Relaxed structures from a DFT study of interstitial Li at the Si core of the 30° Shockley partial in SiC (F-43m)

They can include metastable forms and reference structures, such as a clean host or a free molecule. Learned potentials proposed many of the starting structures, and made any amorphous part.

The defect in the dipole's cell (C288LiSi288, charge +1), relaxed in r2SCAN:
577
Lattice="16.4965 -15.1155 0.7512 15.6266 15.1155 -0.6638 0 0 12.3218" pbc="T T T"
C 9.611 7.224 -0.269
Si 20.339 5.35 -0.167
C 20.321 7.227 -0.172
Si 11.41 7.849 -0.187
Si 22.091 7.862 -0.228
C 11.429 9.746 -0.164
C 16.852 2.198 -0.055
Si 13.272 2.824 -0.091
Si 18.614 2.836 -0.079
C 13.223 4.71 -0.142
C 18.571 4.716 -0.124
Si 15.004 5.337 -0.121
C 14.988 7.224 -0.132
Si 16.768 7.851 -0.128
C 16.773 9.737 -0.103
Si 13.227 10.37 -0.105
Si 18.55 10.362 -0.123
C 18.57 12.247 -0.071
Si 11.666 0.299 0.041
Si 16.931 0.315 0.032
C 13.271 12.261 -0.036
Si 15.072 12.898 -0.017
C 9.974 -0.364 0.115
Si 9.987 -2.253 0.229
Si 20.625 -2.181 0.191
C 22.524 -5.344 0.334
Si 8.252 -4.815 0.366
Si 24.322 -4.686 0.396
C 8.273 -2.995 0.36
C 24.336 -2.758 0.353
C 6.463 -5.391 0.453
Si 4.707 -2.235 0.548
Si 26.168 -2.17 0.663
C 4.736 -0.338 0.659
Si 3.049 0.317 0.744
C 31.685 -0.322 0.844
Si 29.932 0.319 0.897
C 3.237 2.209 0.914
C 26.307 -0.284 0.956
Si 5.058 2.816 0.975
Si 26.525 2.897 1.136
C 5.098 4.711 1.059
C 26.545 4.767 1.169
Si 6.905 5.311 1.192
Si 8.711 7.867 1.244
C 7.368 -0.503 1.259
C 8.785 2.143 1.317
C 24.752 2.349 1.255
C 10.526 4.699 1.33
Si 22.994 5.392 1.286
C 22.983 7.257 1.295
Si 10.565 2.806 1.385
Si 21.269 2.853 1.402
C 15.903 4.711 1.427
C 21.234 4.732 1.365
Si 12.315 5.331 1.382
Si 17.676 5.342 1.416
C 12.306 7.224 1.366
C 17.658 7.224 1.407
Si 14.095 7.85 1.406
Si 19.433 7.852 1.379
C 14.109 9.741 1.434
C 19.431 9.731 1.399
Si 15.896 10.369 1.448
C 23.089 -0.309 1.49
C 14.18 2.195 1.472
C 19.514 2.207 1.465
Si 15.949 2.827 1.473
C 15.936 12.259 1.51
Si 17.723 12.894 1.497
C 12.524 -0.326 1.619
C 17.843 -0.317 1.583
Si 9.001 0.266 1.571
Si 14.277 0.31 1.583
Si 19.595 0.325 1.552
Si 24.731 0.532 1.592
C 14.402 -12.902 1.693
Si 16.186 -12.273 1.672
C 16.231 -10.382 1.731
Si 18.016 -9.757 1.743
Si 16.213 -4.719 1.74
C 16.171 -2.834 1.688
Si 12.606 -2.21 1.706
Si 17.936 -2.2 1.685
Si 12.69 -9.736 1.779
C 12.69 -7.856 1.797
C 18.031 -7.865 1.765
Si 14.462 -7.232 1.766
Si 19.817 -7.242 1.802
C 14.443 -5.347 1.753
C 19.809 -5.347 1.782
Si 10.886 -4.735 1.816
Si 21.594 -4.714 1.84
C 10.854 -2.853 1.781
C 21.558 -2.823 1.766
Si 7.359 -2.305 1.841
Si 23.336 -2.155 1.798
C 23.418 -7.891 1.922
Si 9.135 -7.246 1.896
C 9.124 -5.379 1.909
C 25.223 -5.332 1.967
Si 5.576 -4.763 2.009
C 5.59 -2.892 2.037
Si 27.033 -4.728 2.115
Si 5.798 0.271 2.114
C 27.073 -2.835 2.192
Si 28.892 -2.215 2.265
C 2.191 -0.326 2.278
Si 0.445 0.315 2.327
C 29.033 -0.321 2.416
Si 27.302 0.327 2.505
C 5.989 2.152 2.505
C 27.379 2.226 2.646
Si 25.661 5.388 2.731
Si 7.817 2.74 2.781
Si 23.89 2.952 2.824
C 7.814 4.66 2.767
C 23.876 4.802 2.815
Si 9.608 5.316 2.842
C 9.61 7.226 2.809
C 22.163 2.227 2.94
C 13.22 4.706 2.939
Si 20.341 5.354 2.912
C 14.988 7.223 2.949
C 20.323 7.232 2.908
Si 11.407 7.852 2.893
Si 22.094 7.869 2.852
C 11.423 9.749 2.914
Si 22.221 0.338 3.038
C 11.482 2.182 2.967
C 16.855 2.199 3.024
Si 13.265 2.818 2.991
Si 18.616 2.835 2.999
C 18.573 4.717 2.955
Si 15.002 5.336 2.959
Si 16.77 7.852 2.952
C 16.779 9.741 2.977
Si 13.221 10.371 2.975
Si 18.56 10.367 2.957
C 13.264 12.263 3.048
C 18.601 12.259 3.008
C 15.19 -0.32 3.127
C 20.485 -0.308 3.117
Si 11.583 0.301 3.133
Si 16.941 0.314 3.108
Si 15.063 12.898 3.065
C 17.06 -12.904 3.201
Si 18.856 -12.277 3.213
C 13.51 -2.84 3.245
C 18.852 -2.832 3.248
Si 15.267 -2.204 3.215
C 9.79 -0.344 3.216
Si 13.531 -12.264 3.252
C 13.567 -10.375 3.303
C 18.905 -10.384 3.284
Si 20.701 -9.767 3.339
Si 15.346 -9.75 3.281
C 15.353 -7.861 3.302
Si 11.801 -7.235 3.349
Si 17.132 -7.236 3.302
C 11.784 -5.358 3.341
C 17.118 -5.347 3.287
Si 13.548 -4.723 3.293
Si 18.895 -4.72 3.303
Si 9.943 -2.22 3.314
Si 20.624 -2.19 3.263
C 10.031 -7.865 3.41
C 20.721 -7.867 3.355
Si 22.516 -7.245 3.432
C 22.523 -5.332 3.398
C 24.334 -2.75 3.408
C 6.455 -5.373 3.534
Si 8.217 -4.735 3.453
Si 24.32 -4.679 3.468
C 8.179 -2.818 3.452
Si 4.769 -2.244 3.624
Si 26.186 -2.182 3.732
C 4.948 -0.35 3.715
Si 3.148 0.301 3.807
C 31.657 -0.323 3.93
C 26.42 -0.316 4.047
Si 29.911 0.319 3.988
Si 24.776 0.532 3.955
C 3.261 2.197 3.987
Si 5.073 2.806 4.047
C 5.104 4.706 4.131
Si 26.539 2.905 4.221
C 24.781 2.344 4.341
C 26.55 4.772 4.25
Si 6.907 5.31 4.266
Si 8.711 7.868 4.321
C 8.751 2.125 4.417
C 10.518 4.69 4.411
C 21.233 4.733 4.444
Si 22.992 5.395 4.372
C 12.304 7.221 4.445
C 22.982 7.259 4.375
C 19.511 2.208 4.545
Si 10.552 2.793 4.471
Si 21.265 2.854 4.481
C 15.904 4.711 4.507
Si 12.312 5.327 4.462
Si 17.677 5.341 4.496
C 17.657 7.223 4.488
Si 14.095 7.849 4.485
Si 19.432 7.85 4.46
C 14.109 9.74 4.511
C 19.429 9.729 4.484
Si 15.897 10.369 4.526
C 23.196 -0.27 4.592
Si 14.28 0.309 4.643
Si 19.584 0.325 4.637
C 14.182 2.195 4.55
Si 15.951 2.827 4.551
C 15.937 12.259 4.584
Si 17.725 12.895 4.569
C 12.531 -0.329 4.666
C 17.835 -0.317 4.667
C 14.395 -12.901 4.774
Si 16.181 -12.271 4.753
C 16.228 -10.38 4.812
Si 18.015 -9.754 4.823
C 18.03 -7.862 4.845
Si 14.463 -7.231 4.847
C 14.443 -5.347 4.835
Si 16.213 -4.719 4.818
C 10.855 -2.858 4.835
C 16.169 -2.834 4.771
C 21.574 -2.81 4.844
Si 12.607 -2.213 4.772
Si 17.933 -2.2 4.763
Si 8.928 0.259 4.823
Si 12.693 -9.733 4.861
C 12.691 -7.854 4.88
Si 19.818 -7.239 4.88
C 19.812 -5.342 4.86
Si 10.887 -4.738 4.883
Si 21.599 -4.707 4.898
Si 23.363 -2.135 4.857
C 23.418 -7.892 4.996
Si 9.135 -7.248 4.957
C 9.125 -5.383 4.954
C 25.22 -5.331 5.046
Si 5.573 -4.768 5.101
Si 7.336 -2.297 5.102
Si 27.03 -4.728 5.197
C 5.577 -2.901 5.15
C 27.067 -2.835 5.281
C 2.203 -0.324 5.322
Si 28.885 -2.209 5.351
Si 0.452 0.315 5.383
Si 5.721 0.288 5.367
C 29.008 -0.315 5.519
Si 27.255 0.341 5.602
C 5.956 2.177 5.604
C 7.34 -0.49 5.682
C 27.379 2.232 5.731
C 7.808 4.67 5.849
Si 25.656 5.391 5.811
Si 7.797 2.755 5.872
Si 23.896 2.914 5.891
C 23.88 4.782 5.889
Si 9.607 5.316 5.922
C 9.611 7.225 5.887
Si 22.091 7.862 5.933
C 11.499 2.184 6.045
C 22.159 2.233 6.013
C 13.223 4.71 6.019
C 18.572 4.716 6.036
Si 15.004 5.337 6.039
Si 20.34 5.35 5.993
C 14.988 7.224 6.029
C 20.321 7.227 5.989
Si 11.409 7.85 5.972
Si 16.768 7.851 6.033
C 11.429 9.746 5.991
Si 18.55 10.362 6.038
Si 22.252 0.36 6.09
C 16.852 2.198 6.105
Si 13.272 2.824 6.069
Si 18.614 2.835 6.079
C 16.773 9.737 6.058
Si 13.227 10.37 6.053
C 18.57 12.247 6.09
C 13.271 12.261 6.125
Si 15.072 12.898 6.143
C 15.172 -0.319 6.21
C 20.502 -0.301 6.182
Si 11.666 0.299 6.201
Si 16.93 0.315 6.189
C 17.063 -12.905 6.275
Si 13.53 -12.265 6.336
Si 18.86 -12.279 6.287
C 13.498 -2.836 6.326
C 18.855 -2.83 6.328
Si 15.259 -2.204 6.295
Si 20.622 -2.181 6.328
C 9.974 -0.364 6.276
C 13.567 -10.376 6.385
C 18.906 -10.386 6.358
Si 15.346 -9.75 6.362
Si 20.702 -9.774 6.414
C 15.354 -7.862 6.382
C 20.721 -7.872 6.433
Si 11.797 -7.23 6.43
Si 17.132 -7.237 6.381
C 11.775 -5.351 6.422
C 17.116 -5.347 6.366
Si 13.544 -4.72 6.374
Si 18.888 -4.719 6.374
Si 9.987 -2.253 6.39
C 10.023 -7.852 6.49
Si 22.517 -7.258 6.505
C 22.522 -5.344 6.462
Si 8.252 -4.815 6.527
Si 24.319 -4.684 6.545
C 8.273 -2.995 6.521
C 24.335 -2.759 6.473
C 6.463 -5.391 6.614
Si 4.707 -2.235 6.709
Si 26.166 -2.169 6.809
C 4.736 -0.338 6.819
Si 3.049 0.317 6.905
C 31.685 -0.322 7.005
C 26.305 -0.283 7.115
Si 29.933 0.319 7.057
C 3.237 2.209 7.075
Si 5.058 2.816 7.135
C 5.098 4.712 7.219
Si 26.527 2.901 7.296
C 26.546 4.769 7.329
C 7.368 -0.503 7.42
C 24.753 2.358 7.415
Si 6.904 5.312 7.351
Si 22.994 5.392 7.447
Si 8.715 7.858 7.4
C 8.785 2.144 7.478
Si 10.566 2.806 7.545
C 10.526 4.699 7.489
C 21.235 4.731 7.525
Si 12.315 5.332 7.542
C 12.306 7.224 7.526
C 22.983 7.257 7.456
Si 19.433 7.851 7.54
C 23.089 -0.282 7.641
C 14.18 2.195 7.633
C 19.514 2.21 7.624
Si 15.949 2.827 7.634
Si 21.27 2.852 7.56
C 15.903 4.711 7.588
Si 17.677 5.342 7.577
C 17.658 7.224 7.568
Si 14.095 7.851 7.566
C 14.108 9.741 7.593
C 19.431 9.731 7.56
Si 15.896 10.369 7.609
C 17.842 -0.315 7.743
Si 9.001 0.267 7.732
Si 14.277 0.31 7.743
Si 19.591 0.333 7.704
Si 24.738 0.546 7.749
C 15.935 12.259 7.671
Si 17.723 12.894 7.658
Si 16.186 -12.274 7.832
C 16.167 -2.834 7.847
Si 17.927 -2.198 7.837
C 12.524 -0.326 7.78
C 14.402 -12.902 7.853
C 16.23 -10.383 7.892
Si 18.015 -9.76 7.903
Si 12.691 -9.735 7.94
C 18.027 -7.868 7.926
Si 14.463 -7.232 7.926
C 19.791 -5.357 7.935
C 14.444 -5.347 7.913
Si 21.558 -4.764 7.93
Si 16.214 -4.72 7.898
C 10.854 -2.853 7.941
C 21.557 -2.823 7.925
Si 12.606 -2.21 7.866
Si 23.359 -2.096 7.87
C 12.69 -7.855 7.958
Si 19.81 -7.254 7.959
Si 10.886 -4.734 7.977
Si 7.359 -2.305 8.002
C 23.416 -7.886 8.08
Si 9.135 -7.246 8.057
C 9.124 -5.379 8.07
C 25.234 -5.34 8.118
Si 5.576 -4.763 8.169
C 5.59 -2.892 8.198
Si 27.043 -4.729 8.27
C 27.066 -2.834 8.35
Si 5.798 0.271 8.275
Si 28.891 -2.215 8.424
C 2.191 -0.326 8.439
Si 0.445 0.315 8.488
C 29.033 -0.321 8.576
Si 27.303 0.328 8.665
C 5.989 2.152 8.666
C 27.378 2.227 8.807
Si 7.816 2.74 8.942
C 7.813 4.662 8.928
Si 25.662 5.389 8.892
Si 23.892 2.957 8.986
C 23.876 4.804 8.976
Si 9.609 5.313 9.003
C 9.61 7.225 8.97
Si 22.094 7.869 9.013
C 11.482 2.183 9.128
C 22.164 2.228 9.102
C 13.22 4.706 9.1
C 18.574 4.717 9.116
Si 15.002 5.336 9.12
Si 20.342 5.353 9.073
C 14.988 7.224 9.109
C 20.324 7.231 9.069
Si 11.409 7.851 9.053
Si 16.77 7.852 9.113
C 11.425 9.75 9.075
C 16.779 9.74 9.138
Si 13.224 10.371 9.136
Si 18.56 10.367 9.118
Si 22.225 0.343 9.204
C 16.855 2.199 9.185
Si 13.265 2.818 9.152
Si 18.616 2.837 9.16
C 13.262 12.263 9.208
C 18.601 12.258 9.169
Si 15.062 12.898 9.226
C 15.19 -0.32 9.288
C 20.481 -0.291 9.277
Si 11.583 0.301 9.294
Si 16.94 0.315 9.27
C 17.06 -12.905 9.362
Si 13.531 -12.264 9.413
Si 18.856 -12.278 9.374
C 18.904 -10.385 9.445
Si 15.346 -9.75 9.442
C 17.118 -5.347 9.449
C 13.509 -2.841 9.406
C 18.836 -2.832 9.409
Si 15.266 -2.204 9.377
Si 20.565 -2.149 9.42
C 9.79 -0.344 9.377
C 13.567 -10.375 9.464
Si 20.701 -9.77 9.5
C 15.353 -7.861 9.463
C 20.719 -7.866 9.517
Si 11.801 -7.234 9.51
Si 17.131 -7.238 9.463
C 11.785 -5.357 9.502
Si 13.549 -4.723 9.454
Si 18.892 -4.722 9.466
Li 22.509 -3.419 9.5
Si 9.943 -2.22 9.474
C 10.031 -7.864 9.571
Si 22.516 -7.255 9.594
C 22.519 -5.335 9.565
Si 8.217 -4.735 9.614
Si 24.389 -4.729 9.642
C 8.179 -2.818 9.613
C 24.332 -2.749 9.588
C 6.455 -5.373 9.695
Si 4.769 -2.244 9.785
Si 26.195 -2.182 9.896
C 4.948 -0.35 9.876
Si 3.148 0.301 9.968
C 31.657 -0.323 10.091
Si 29.911 0.319 10.149
Si 24.782 0.542 10.115
C 3.261 2.197 10.149
C 26.42 -0.317 10.208
Si 5.073 2.805 10.209
C 5.104 4.707 10.292
Si 26.541 2.908 10.383
C 26.551 4.774 10.411
Si 6.906 5.31 10.428
C 24.783 2.35 10.503
Si 22.992 5.395 10.534
C 22.982 7.259 10.536
Si 8.716 7.855 10.489
C 8.751 2.125 10.577
Si 10.552 2.792 10.633
Si 21.266 2.854 10.646
C 10.518 4.69 10.573
C 21.233 4.732 10.606
Si 12.312 5.327 10.624
C 12.304 7.221 10.606
C 17.657 7.223 10.649
Si 14.095 7.849 10.647
Si 19.432 7.85 10.621
C 19.428 9.729 10.644
C 14.182 2.195 10.711
C 19.51 2.211 10.707
Si 15.951 2.827 10.713
C 15.904 4.711 10.668
Si 17.677 5.341 10.657
C 14.109 9.74 10.673
Si 15.897 10.369 10.687
C 15.937 12.259 10.745
Si 17.725 12.895 10.729
C 12.531 -0.328 10.827
C 17.835 -0.316 10.829
C 23.203 -0.255 10.764
Si 14.281 0.309 10.805
Si 19.58 0.333 10.807
C 14.395 -12.902 10.935
Si 16.181 -12.272 10.914
C 16.166 -2.834 10.933
Si 12.607 -2.213 10.934
Si 17.926 -2.198 10.933
C 16.228 -10.381 10.973
Si 18.013 -9.756 10.985
Si 12.694 -9.732 11.022
C 12.691 -7.853 11.041
C 18.028 -7.864 11.007
Si 14.463 -7.231 11.009
Si 19.813 -7.249 11.046
C 19.801 -5.351 11.029
C 14.444 -5.347 10.996
Si 10.887 -4.738 11.044
Si 16.214 -4.72 10.983
C 10.855 -2.858 10.996
C 21.576 -2.806 11.022
Si 8.928 0.259 10.984
Si 9.135 -7.248 11.119
C 9.125 -5.383 11.115
Si 21.574 -4.751 11.13
Si 23.412 -2.087 11.106
C 23.417 -7.888 11.161
C 25.234 -5.343 11.222
Si 5.573 -4.768 11.262
C 5.577 -2.901 11.311
Si 7.336 -2.298 11.263
Si 27.042 -4.73 11.365
C 27.064 -2.836 11.447
Si 28.886 -2.208 11.514
C 2.203 -0.324 11.483
Si 0.452 0.315 11.545
Si 5.721 0.288 11.528
C 29.007 -0.315 11.68
C 7.34 -0.49 11.843
Si 27.255 0.34 11.767
C 5.956 2.176 11.765
C 27.378 2.231 11.892
Si 7.797 2.754 12.033
C 7.808 4.67 12.01
Si 25.656 5.391 11.973
Si 23.897 2.913 12.056
C 23.88 4.782 12.051
Si 9.607 5.315 12.086
C 11.499 2.184 12.206
C 22.159 2.233 12.178
C 20.502 -0.301 12.342
Si 22.254 0.358 12.272
C 17.063 -12.905 12.436
Si 18.86 -12.279 12.448
C 15.173 -0.319 12.372
Si 13.529 -12.265 12.498
C 13.567 -10.376 12.546
C 18.906 -10.386 12.519
Si 15.346 -9.75 12.523
C 15.354 -7.862 12.544
Si 17.132 -7.237 12.545
C 17.117 -5.347 12.53
Si 13.544 -4.72 12.536
C 13.498 -2.836 12.488
C 18.856 -2.83 12.488
Si 15.259 -2.203 12.459
Si 20.702 -9.774 12.577
C 20.721 -7.872 12.597
Si 11.797 -7.23 12.592
C 11.775 -5.351 12.583
Si 18.89 -4.719 12.553
C 10.023 -7.852 12.651
Si 22.517 -7.258 12.68
